- Mn5Si3-type Nb5Si3, neutral interstitial H (H_{i}), 32 atoms/cell: PBE max. displacement of host atoms 0.038 Å
- zinc-blende SiGe (F-43m), neutral Ge interstitial, 54-atom cell: PBE max. displacement of host atoms 2.381 Å
- MgGeO3 (#12), neutral missing O atom (v_{O}) (site 3 of 3), 30 atoms/cell: PBE max. displacement of host atoms 0.275 Å
- spinel MgGa2O4, neutral interstitial H (H_{i}), 28 atoms/cell: LDA max. displacement of host atoms 0.305 Å
- CaAg2P2 (I4/mmm), neutral P vacancy, 25-atom cell: PBE max. displacement of host atoms 0.168 Å
- TiZr2N3 (#164), neutral interstitial B (B_{i}), 24 atoms/cell: PBE max. displacement of host atoms 0.477 Å
- diamond cubic Si (#227), neutral interstitial H (H_{i}), 32 atoms/cell: PBE max. displacement of host atoms 0.433 Å
- CrF3 (R-3c), neutral Cr interstitial, 32-atom cell: PBE max. displacement of host atoms 0.182 Å